Computed values

Calculations on rutile TiO2 in P4_2/mnm, #136 with SevenNet-l3i5 (machine-learned potential) yield an enthalpy of formation of -3.02 eV atom⁻¹. In experiments on TiO2 (P42/mnm), the formation enthalpy is -218 kcal/mol (rutile).